compound; space group; case; functional; remark; result
aqueous scission of the indium–oxygen bond in InF₂(H₂O)-OIn(OH)₂(H₂O) (a molecular model for In₂O₃) by HF in the presence of H₃O⁺; -; +3 explicit H2O, 1 M etchant in already associated form, alternative to the lowest route found, entering ligand binds the metal first; r²SCAN-D4/SMD//B3LYP-D4; "this method missed its lab check; the metal has fewer neighbors than in many solids, so may react far more easily than its film; the metal may hold too few waters; ωB97M-V's barriers on metals are below measured ones; forms with a further bridge, which can be much lower, were left out"; Gibbs free energy of activation ΔG‡ at 25 °C for the greatest climb from the reactants or any previously reached minimum 49.9 kJ mol⁻¹
amorphous indium gallium zinc oxide with an atomic ratio of In:Ga:Zn = 4:1:1; -; O atom (bonded to 1 In, 2 Ga and 1 Zn at 1.86 to 2.15 Å), non-defective cell, melt-quench realization 6; r2SCAN meta-GGA; "such values missed their lab check; a learned potential made the glass"; "C_Q (e²qQ/h) of ¹⁷O -2.04 MHz; quadrupolar asymmetry parameter η_Q 0.48"
fifth intermediate in the aqueous cleavage of the Ti-O bond of Ti(OSiH3)2(OH)-OSiH3 (a cluster model of a silicate of Ti) by H2O2 (keeping its O-O bond); -; "3 further explicit waters, etchant at 1 mol/L, a path on which the metal first binds the new group; at this point: with the bond whole and a new group other than water on the metal"; ωB97M-V/SMD//B3LYP-D4; -; "Ti–O(leaving group) Wiberg bond index 0.31; partial charge on the central Ti from IAO population analysis 1.44 e; net atomic charge of the leaving O from IAO population analysis -0.85 e"
the gas-phase abstraction W((CH3)3CN)2(N(CH3)2)2 + H → W(CH3C(CH2)(CH3)N)((CH3)3CN)(N(CH3)2)2 + H2; -; -; transition-state theory with Eckart tunneling on ωB97M-V//ωB97X-D3(BJ); not checked against measurements; "log₁₀ of the second-order rate constant (cm³ molecule⁻¹ s⁻¹) in the infinite-pressure limit at 100 °C -15.7; log₁₀ of the second-order rate constant (cm³ molecule⁻¹ s⁻¹) in the infinite-pressure limit at 200 °C -14.6; log₁₀ of the second-order rate constant (cm³ molecule⁻¹ s⁻¹) in the infinite-pressure limit at 300 °C -13.8; log₁₀ of the second-order rate constant (cm³ molecule⁻¹ s⁻¹) in the infinite-pressure limit at 400 °C -13.2"
gas-phase protonolysis RuOF₄ + (CH₃)₂NNH₂ → RuO(CH₃N(CH₃)NH)F₃ + HF; -; -; transition-state theory with Eckart tunneling on r²SCAN-D4//ωB97X-D3(BJ); "the same calculation in ωB97M-V missed its lab check on rates; in ωB97M-V at 300 °C it's limited by collisions, so only an upper bound; overstated, as the saddle lies below the reactants"; "log₁₀ of the second-order rate constant (cm³ molecule⁻¹ s⁻¹) in the infinite-pressure limit at 100 °C -9.5; log₁₀ of the second-order rate constant (cm³ molecule⁻¹ s⁻¹) in the infinite-pressure limit at 200 °C -9.4; log₁₀ of the second-order rate constant (cm³ molecule⁻¹ s⁻¹) in the infinite-pressure limit at 300 °C -9.4; log₁₀ of the second-order rate constant (cm³ molecule⁻¹ s⁻¹) in the infinite-pressure limit at 400 °C -9.4"
TiSi₂; Cmcm; Ta solute, chemical potentials bounded by the elemental phases or spontaneous vacancy formation, competing compounds not considered; r2SCAN meta-GGA; not checked against measurements; "Ti-rich equilibrium activation enthalpy of interstitial diffusion, with its most stable site as the zero of energy 6.18 eV; Si-rich equilibrium activation enthalpy of interstitial diffusion, with its most stable site as the zero of energy 7.56 eV"
vapor-phase conversion of TiH₃I and BH₃ into TiH₄ and BH₂I by exchange of ligands; -; -; CCSD(T)//ωB97X-D3(BJ); not checked against measurements; enthalpy change from reactants to products at 298 K 133.5 kJ mol⁻¹
monoclinic HfO2; P21/c; Sn on Hf's site next to Y on Hf's site, charge -1, atom: Sn with 7 O at 1.99 to 2.56 Å, part of the defect; HSE06 ΔSCF on r²SCAN geometries; such values missed their lab check, which had only other elements; Sn 3d core-level binding energy shift relative to substitutional Sn on the Hf site in charge state 0 -0.28 eV
unpassivated β-Ga₂O₃ (010) surface; -; etch step CH3F(g) → CH3 (on 1 O) + F (on 2 Ga), with the surface's Ga-O parted (CH3F breaking its C-F bond), cell area 1.37 nm²; HSE06-D3(BJ)//r²SCAN+rVV10; "not checked against measurements; the surface is metastable, as it has a lower form"; "initial-state adsorption energy E_ad (negative for binding) -0.74 eV; energy of the product state with respect to the non-interacting reactants -1.97 eV"
wurtzite AlN; P6₃mc; hafnium–germanium defect pair (Hf_Al–Ge_Al), charge -1, spin 1/2, about Cs symmetry, nucleus: Al with 4 N at 1.87 to 1.90 Å, 3.01 Å from the atom with the most spin, mean of 2 alike; r²SCAN on HSE06 geometries; the isotropic part lacks core polarization; "isotropic ²⁷Al HFCC 4.30 MHz; ²⁷Al anisotropic hyperfine constant b (A∥ = a + 2b) 1.10 MHz"
c-In₂O₃; -; mercury on the indium site (Hg_In), charge 0, spin 1/2, on the In site with 6 O at a mean 2.19 Å, about C2 symmetry, nucleus: In with 6 O at 2.16 to 2.19 Å, 2.19 Å from the atom with the most spin, mean of 2 alike; r²SCAN on HSE06 geometries; -; "¹¹⁵In nuclear quadrupole coupling constant 149 MHz; Voronoi spin population of the atom 0.000 electrons"
gaseous TiClI; -; name: chloroiodotitanium; binary-encounter-Bethe (BEB) theory on G0W0 levels//ωB97X-D3(BJ); not checked against measurements; "electron-impact ionisation rate coefficient for Maxwellian electrons at kT = 2 eV 6.1e-16 m³/s; electron-impact ionisation rate coefficient for Maxwellian electrons at kT = 3 eV 4.5e-15 m³/s; electron-impact ionisation rate coefficient for Maxwellian electrons at kT = 5 eV 2.6e-14 m³/s; electron-impact ionisation rate coefficient for Maxwellian electrons at kT = 10 eV 1.1e-13 m³/s"
Ta diffusion along the (11-22)[1-100] symmetric tilt grain boundary in hcp Ru; -; -; DFT (PBEsol); the same calculation in r2SCAN missed its lab check; energy of the segregated solute minus that at its most stable site in bulk Ru -0.37 eV
hydroxylated (0001) surface of α-Al₂O₃ at a bridging OH coverage of 15.3 nm⁻²; -; loss peak (mostly the antisymmetric deformation of CH3 bonded to Si) in the infrared difference spectrum (after less before, reacting groups only, field normal to the surface, 20 cm-1 line width) of the step O-SiMe3* + Al2Me6 → O-Al2Me5* + SiMe4 (earlier: SiMe3(NMe2) binds at O-H and loses NMe2 as HNMe2), 1.4 nm² surface cell; r²SCAN+rVV10; "not checked against measurements; the product may have lower forms"; IR intensity loss per cell (equivalent single line of the same peak height) 9.0 km/mol
amorphous indium gallium oxide with an atomic In:Ga ratio of 1:2; -; "O atom (bonded to 3 Ga; 3.21 Å from the defect) at an O vacancy holding two H (charge +2; as one H on metal and a hydroxyl; the missing O was bonded to 2 In and 1 Ga; nearest metals Ga at 1.9 Å, In at 2.7 Å, Ga at 3.0 Å, Ga at 3.2 Å and In at 3.4 Å)"; HSE06 on r²SCAN geometries; "such values missed their lab check; a learned potential made the glass"; C_Q (e²qQ/h) of ¹⁷O 6.36 MHz
zinc-blende GaAs; F4̄3m; vacancy–tellurium defect pair (Va_As–Te_As), total spin moment of 0 μB in the +2 charge state and 1 μB in the +1 charge state; r2SCAN meta-GGA; "one charge is never the lowest (negative U); one vibration describes it poorly; such barriers missed their lab check, and real ones can be far lower"; "Marcus barrier height for electron trapping at the defect with charge +2 0.01 eV; hole capture barrier E_b (classical, CCD, initial charge state q = +1) 0.00 eV; activation barrier for capture of a hole at charge +1, Marcus model 0.00 eV"
HCOOH* → COOH* + H* on Ir(211) already carrying 12.8 × 10¹⁴ F adatoms/cm²; -; supercell area of 1.09 nm²; harmonic transition-state theory on r²SCAN+rVV10//rev-vdW-DF2; "the same calculation in rev-vdW-DF2 missed its lab check on clean surfaces' barriers; the layer rearranges into a higher form than its reference, and a lower one may exist; any barrier to entering the layer is left out"; log10(reaction probability per collision from the gas) at 300 °C, site blocking by the layer ignored -2.2
P21/c monoclinic phase of HfO₂ with Sc dopants on 3.12% of cation sites and P co-dopants on 3.12%; -; zero stress, one Hf₃₀ScPO₆₄ special quasirandom structure (SQS); HSE06 hybrid DFT; -; "one third of the trace of the static dielectric tensor at fixed strain 16.7; lowest principal static κ at fixed strain 14.6; median principal value of the static relative permittivity tensor, constant strain 17.0; maximum principal static dielectric constant, strain-clamped 18.5"
polar orthorhombic (Pca21) Hf0.75Zr0.25O2 with Ca on 6.25% of the cation sites and compensating vacancies on 3.12% of the O sites; -; stress-free, one quasi-random Hf23Zr7Ca2O62 cell, uniform polarization reversal with oxygen crossing the cation planes, through Pbcm; r²SCAN+rVV10; -; "transition-state cell volume normalized per cation site 33.01 Å^3; calculated bandgap (at the transition state) 3.85 eV"
α-quartz SiO₂(0001) slab with geminal silanols at 9.7 per nm²; -; band of the O-H stretch of hydrogen-bonded OH bonded to Hf and Si (one mode per cell) at the reacting site after the step O-H* + HfCl4 → O-HfCl3* + HCl, 1.4 nm² surface cell; DFT (PBEsol); "not checked against measurements; the product may have lower forms; rough, from few k-points"; in-plane IR intensity per cell (x + y) 1800 km/mol
Ce-alloyed polar Pca2₁ Hf₀.₅Zr₀.₅O₂ with Ce on 12.5% of cation sites; -; epitaxially strained to the (111) plane of the polar phase at +2% biaxial strain, in its own lowest-energy orientation, single Hf₁₄Zr₁₄Ce₄O₆₄ SQS; HSE06 on r²SCAN+rVV10 geometries; not checked against measurements; "offset of the highest occupied level from that of the polar Pca2_1 film, aligned at the anions 0.00 eV; ΔE_CBM vs polar Pca21 film (anion alignment) 0.00 eV"
the gas-phase dissociation Ru(PF3)5 → Ru(PF3)4 + PF3; -; -; PBE0-D3(BJ)//ωB97X-D3(BJ); not checked against measurements; D_0 1.93 eV
Si₂Cl₆ on an otherwise clean Pd(111) surface; -; coverage 0.95 × 10¹⁴ cm⁻², molecular state; r²SCAN+rVV10; at best metastable, as a reacted form is lower in r2SCAN+rVV10; "surface deformation energy 0.01 eV; deformation energy of the adsorbate 0.12 eV; interaction energy between the distorted adsorbate and distorted surface -1.30 eV; adsorption energy contribution from nonlocal vdW correlation -0.78 eV"
reaction Pt(CO)* → Pt* + CO* on Si-terminated PtSi(011) (axes b < a < c) precovered with 12.7 Pt per nm²; -; supercell area of 1.58 nm²; optB88-vdW//rev-vdW-DF2; "the same calculation in rev-vdW-DF2 missed its lab check on clean surfaces' barriers; the surface itself rearranges; the layer rearranges into a lower form than its reference; the layer has a lower arrangement that the search missed; the barrier may be too high, as the path starts above the reactants' lowest state; counts from the reactant's rearranged layer; the top may be too high, as its layer is in a higher form than the reactant's; the layer is metastable"; E_a from the adsorbed reactant 0.85 eV